Crystal & Space group & Case & Theory & Remark & Result \\
\hline
Sr3SeO6 & R-3, #148 & on the lattice of Ba3SeO6 & HSE06+BSE & - & binding energy of the first direct exciton 1.506 eV \\
ZrRuNiMg & F-43m, #216 & - & r²SCAN & - & heat of formation -0.36 eV atom⁻¹ \\
NbFeIr6 & P-6m2, #187 & - & PET-OMat-S (machine-learned potential) & not the ground state & bulk elastic modulus 280 GPa \\
In2Sc2Zr & I4/mmm & - & SevenNet-l3i5 (machine-learned potential) & - & frequency of the lowest Γ-point optical mode (negative values denote imaginary frequencies) 34.03 cm-1 \\
CdCN2 & R-3m, #166 & - & PET-OMat-S (machine-learned potential) & - & direction-averaged lattice contribution to the thermal conductivity at 300 K 4.178 W/(m K); κph(300 K) perpendicular to the c axis 3.674 W/(m K); c-axis component of the lattice thermal conductivity tensor at 300 K 5.186 W/(m K); isotropic average of the lattice thermal conductivity tensor at 300 K in the absence of isotopic disorder 4.200 W/(m K) \\
Ta2Ga & P6_3/mmc, #194 & - & PET-OMat-S (machine-learned potential) & - & heat of formation -0.10 eV atom⁻¹ \\
Hg3SeTe2 & P6_3mc, #186 & - & GGA-PBEsol & - & heat of formation -0.15 eV atom⁻¹ \\
NbTi2 & Fd-3m, #227 & - & r²SCAN & - & atomic volume 17.6 Å^3/atom \\
Sr2LaAgF8 & I4/mmm & - & PET-MAD-S 1.6 (machine-learned potential) & without LO-TO splitting & highest phonon wavenumber at q = 0 (without LO–TO splitting) 403 cm-1 \\
HgZn4S5 & I-4, #82 & +1.6% biaxial strain in the (001) plane & Stillinger-Weber (force field) & - & atomic volume 21.0 Å^3/atom \\
In5Al3P8 & Cm, #8 & - & GFN1-xTB (tight binding) & - & shear modulus (VRH average) 28.72 GPa; Young's modulus (Voigt–Reuss–Hill average) 75.62 GPa; ν_VRH 0.316; HV (empirical estimate) 4.337 GPa; aggregate compressional wave velocity VP 5.267 km s⁻¹; speed of sound (shear waves, polycrystal) 2.730 km s⁻¹ \\
LuSc3O6 & R-3, #148 & - & WC & doubtful: it includes the strain energy of another functional's geometry & heat of formation -3.65 eV atom⁻¹ \\
TaNbCu3In3 & P4mm, #99 & - & r²SCAN & - & heat of formation 0.18 eV atom⁻¹ \\
Sc2GaAlN4 & P4/mmm, #123 & - & LAK & - & electron effective mass 0.32 mₑ \\
MgCdHgTe3 & Cm & - & HSEsol & - & calculated direct band gap 1.380 eV \\
Ni2AuAl & P4/mmm, #123 & - & r²SCAN & - & frequency of the lowest Γ-point optical mode (negative values denote imaginary frequencies) 124.6 cm-1 \\